Task: estimate the r2SCANh result for orthorhombic CrSc₂₂GdTe₁₂Se₂₄ (Pmm2, orthorhombic).
Answer: r2SCANh band gap 1.38 eV